Simulation summary

crystal, symmetry, case, theory, remark, result
the reaction SiCl2OC(CH3)(CHC(CH3)(O))* → acac* + SiCl2* on Co/Si-terminated CoSi2(110), -, acac: acetylacetonate, harmonic transition-state theory on optB88-vdW//rev-vdW-DF2, the same calculation in rev-vdW-DF2 missed its lab check on barriers, "log10 of the forward rate constant in s⁻¹ (200 °C) 8.0; log10 of the forward rate constant in s⁻¹ (300 °C) 8.8; log10 of the forward rate constant in s⁻¹ (400 °C) 9.4; log10 of the backward rate constant in s⁻¹ (300 °C, per site at unit coverages) 10.3"
the reaction Si2H6* + Br* → SiH3SiH2* + HBr* on Si-terminated tetragonal MoSi2(112) precovered with 6.5 Br per nm², -, 1.24 nm² cell, optB88-vdW//rev-vdW-DF2, "the same calculation in rev-vdW-DF2 missed its lab check on clean surfaces' barriers; the surface itself rearranges; the layer rearranges into a higher form than its reference, and a lower one may exist; the layer has a lower arrangement that the search missed; the barrier may be too high, as the path starts above the reactants' lowest state", reverse activation barrier from the separately adsorbed products 1.32 eV
reaction Rh(MeCp)(chd)* + H* → Rh(chd)* + MeCpH* on Rh(211), -, "MeCpH: 1-methylcyclopentadiene, chd: 1,3-cyclohexadiene", r2SCAN+rVV10//rev-vdW-DF2, "this method puts whole depositions too far uphill; an adsorbate's ring lies on the surface, and has nearly left its metal; the slab's lower magnetic state isn't used", reaction energy (each species adsorbed separately) -1.74 eV
α-cristobalite SiO2(101) with 4.9 single silanols per nm², -, "band of the Mo-O stretch of O bonded to Mo and Si (mixed with the Si-O stretch of O bonded to Mo and Si; one mode per cell) at the reacting site before the step O-MoCl4* + AlEt3 → O-MoEtCl3* + AlEt2Cl (earlier: MoCl5 binds at O-H and loses Cl as HCl), 1.6 nm² cell", DFT (PBEsol), such values missed their lab check in r2SCAN+rVV10, harmonic wavenumber 949 cm-1
ZB indium monophosphide, -, "selenium-vacancy pair (Se_P–V_P), charge +1, spin 1/2, about C1 symmetry, nucleus: In with 3 P at 2.55 to 2.60 Å and 1 In at 3.14 Å, with the most spin", HSE06 hybrid DFT, this charge is never the stable one, net spin on the atom (in its Voronoi cell) 0.216 electrons; net s spin on the atom (in its PAW sphere) 0.060 electrons; net p spin on the atom (in its PAW sphere) 0.124 electrons; net d spin on the atom (in its PAW sphere) 0.007 electrons
reaction Ni(CH2CHCH2)Cp(g) + 8 NH3(g) → Ni(s) + 8 HCN(g) + 13 H2(g), -, -, rev-vdW-DF2, "this method missed its lab check, putting depositions too far uphill", electronic reaction energy 15.88 eV; reaction free energy with each gas at 1 bar (200 °C) 5.36 eV; reaction free energy with each gas at 1 bar (300 °C) 3.78 eV; reaction free energy with each gas at 1 bar (400 °C) 2.17 eV
Re-for-Ta substitution in amorphous Ta50Si20N30, -, average over sites, r2SCAN meta-GGA, not checked against measurements; a learned potential made the glass, substitution energy (against bulk Re and bulk Ta) 1.31 eV
"the aqueous conversion of [PbBr(H2O)4]⁺ (roughly square pyramidal, singlet) to [PbBr(H2O)2]⁺ (trigonal pyramidal, singlet)", -, balanced by liquid water, ωB97M-V/SMD//B3LYP-D4 with no outer waters, not checked against measurements, standard Gibbs energy change at 25 °C -6.2 kJ/mol
reaction in water of the H2F3⁻ anion with the silicon nitride model compound Si(NH2)F2-NHSiH3 to break the Si–N bond, -, "associative attack at 1 molar etchant, with 3 more water molecules included explicitly", LC-ωPBE-D3(BJ)/SMD//B3LYP-D4, "this method missed its lab check; the change with temperature is unreliable; another path, with a much lower barrier, may be taken instead; ωB97M-V's Si-N barriers are far below those from measured etch rates", "log10 of the Eyring rate per bond in s⁻¹ (80 °C, 1 mol/L of etchant) 5.2"
"hydroxylated anatase TiO2(001), with 4.7 terminal OH per nm²", -, "C atom (in C11H24HfN3; bonded to 3 H and N; one of 6 alike) of reacted HfCp(NMe2)3 (turned into C11H24HfN3 (with H from the slab, on O)), coverage 0.78 per nm²", r2SCAN ΔSCF on r2SCAN+rVV10 geometries, not checked against measurements; the real surface's full reconstruction is left out; other products may be lower, core-level C 1s binding-energy shift (relative to C bonded to 3 H and N in gaseous HfCp(NMe2)3) -0.17 eV; initial-state part of the C 1s shift (relative to C bonded to 3 H and N in gaseous HfCp(NMe2)3) 0.67 eV
alpha-tin(II) oxide, "P4/nmm, no. 129", "nitrogen-vacancy pair (N_O–V_O), in the q = +1 charge state", r2SCAN meta-GGA, -, Bader charge of Sn (mean over 2 atoms 1.9 Å from the defect's centre) 1.18 e; Bader charge of O (mean over 2 atoms 2.7 Å from the defect's centre) -1.31 e; Bader charge of O (one atom 3.1 Å from the defect's centre) -1.31 e; Bader charge of O (one atom 3.2 Å from the defect's centre) -1.31 e; Bader charge of Sn (mean over 2 atoms 3.2 Å from the defect's centre) 1.25 e; Bader charge of Sn (one atom 3.3 Å from the defect's centre) 1.25 e
"thermal ALD of Ni2Al3 on Al-terminated Ni2Al3(10-11) from Ni(EtCp)2, then AlI3, then H2", -, "doses: 10 Pa for 2 s then 100 Pa for 10 s then 100 Pa for 10 s, with 5 s purges", a mean-field microkinetic model on rev-vdW-DF2 (worse than guessing on published processes), "this model missed its lab check; the model has no sink for the precursor's carbon, so any that stays limits growth; no growth of Ni2Al3, with solid C favoured; that may be false, as this functional puts deposition too far uphill; not yet steady", net Al growth per cycle (300 °C) 0.00 atoms/nm²; net Ni growth per cycle (300 °C) 0.00 atoms/nm²
wurtzite beryllium monoxide, "P63mc, no. 186", iron atom occupying a beryllium lattice site, r2SCAN meta-GGA, -, "distance from the Fe atom to its nearest neighbour, O (charge -2) 1.93 Å; displacement of the Fe atom from the lattice site (charge -2) 0.21 Å; distance from the Fe atom to its nearest neighbour, O (charge -3) 1.89 Å; displacement of the Fe atom from the lattice site (charge -3) 0.32 Å"
wurtzite gallium mononitride, -, "beryllium-phosphorus pair (Be_Ga–P_N), charge 0, spin 1/2, about Cs symmetry, nucleus: N with 1 Be at 1.74 Å and 3 Ga at 1.94 to 1.97 Å, 3.02 Å from the atom with the most spin", HSE06 hybrid DFT, -, principal ¹⁴N hyperfine value (smallest in size) 5.71 MHz; principal ¹⁴N hyperfine value (middle in size) 5.88 MHz; principal ¹⁴N hyperfine value (largest in size) 17.6 MHz; core-polarization part of the isotropic ¹⁴N hyperfine coupling -3.84 MHz
amorphous In-Ga-Zn oxide (In:Ga:Zn = 5:1:6), -, "Zn atom (bonded to 4 O; to 5 O without the defect; 2.93 Å from the defect) at interstitial H (charge -1; as a hydroxyl; nearest metals Zn at 2.3 Å, Zn at 2.4 Å, Zn at 2.5 Å, In at 2.9 Å and Zn at 2.9 Å)", HSE06 on r2SCAN geometries, "such values missed their lab check; a learned potential made the glass; it may ionize in a larger cell; metals trap two of the electrons, and in HSE06 such forms are almost never as stable as charge +1; includes a lasting rearrangement of the glass", quadrupole coupling C_Q of ⁶⁷Zn 37.8 MHz
cubic gallium monophosphide, -, "interstitial silver diffusion, path: the lowest for long-range travel, charge +1", r2SCAN meta-GGA, not checked against measurements, migration barrier 0.32 eV
reaction Si3H8* → SiH3SiH2* + SiH3* on Si-terminated MnP-type RhSi(011) (axes b < a < c) precovered with 4.4 CH2CHCH2 per nm², -, in-plane cell area 1.58 nm², RPBE//rev-vdW-DF2, "no saddle, and the path may rise further", energy of the proposed path's top relative to the gas-phase reactant 3.25 eV
post-reaction complex of the gas-phase protolysis RhF6 + (CH3)2NNH2 → Rh(CH3N(CH3)NH)F5 + HF, -, S = 3/2, ωB97X-D3(BJ), -, Rh-F distance (bond that the reaction breaks) 3.66 Å; Rh-F Mayer bond order (bond that the reaction breaks) 0.00; H-N distance (bond that the reaction breaks) 2.75 Å; H-N Mayer bond order (bond that the reaction breaks) 0.00; Rh-N distance (bond that the reaction forms) 2.07 Å; Rh-N Mayer bond order (bond that the reaction forms) 0.74
the reaction Mo(PF3)6* → Mo(PF3)5* + PF3* on Mo(110) precovered with 3.4 I per nm², -, 1.75 nm² cell, r2SCAN+rVV10//rev-vdW-DF2, "the same calculation in rev-vdW-DF2 missed its lab check on clean surfaces' barriers; an adsorbed state may be short-lived; the barrier may be too high, as the path starts above the reactants' lowest state; only an estimate, as no saddle converged", reverse activation barrier from the separately adsorbed products 4.58 eV
Ru(CO)5 adsorbed on Al-terminated RuAl(100) precovered with 6.2 CH3 per nm², -, 1.61 nm² cell, rev-vdW-DF2, -, net Bader charge on the adsorbate -3.28 e; work function change on adsorption 0.15 eV; highest harmonic wavenumber of the adsorbate 2055 cm-1
substitutional C on an O site with added H near the amorphous HfO2/amorphous InGaZnO4 interface, -, 6.7 Å from interface 1 on the amorphous InGaZnO4 side, r2SCAN meta-GGA, one site in one model; includes a wider rearrangement of the stack; an unsure charge correction; the passivant doesn't stay bonded at the defect; a nearby site is lower; a lower state of another sort isn't counted; not checked against measurements, passivation reaction energy (negative if exothermic) exchanging atoms with H2 molecules (Fermi level at mid-gap of amorphous InGaZnO4) -0.43 eV
reaction of In(NH2)Cl2 with NH3 to form In(NH2)2Cl and HCl in the gas phase, -, -, ωB97X-D3(BJ), -, reaction entropy at 298 K and 1 bar -1.5 J/(mol K); zero-point contribution to the reaction enthalpy -9.6 kJ/mol
bare MgO(100), -, "reaction H2 → H* + H* (dissociative adsorption), 1.41 nm² cell", rev-vdW-DF2//r2SCAN+rVV10, not checked against measurements, adsorption energy before reaction (negative if bound) -0.05 eV
"indium gallium oxide (amorphous, 3 In per 1 Ga)", -, "In atom (neighbours O at 2.06, 2.13, 2.16 and 2.19 Å; H at 1.87 Å; nearest metal Ga at 3.14 Å; 1.87 Å from the defect) at interstitial H (charge -1; as H on metal; nearest metals In at 1.9 Å, In at 2.0 Å, Ga at 2.7 Å, In at 3.2 Å and In at 3.2 Å)", HSE06 on r2SCAN geometries, "such values missed their lab check, which had only other elements; a learned potential made the glass; usually not the lowest form at this charge; includes a lasting rearrangement of the glass; the sign means little, as η is near 1", quadrupole coupling C_Q of ¹¹⁵In 332 MHz; field-gradient asymmetry η 0.98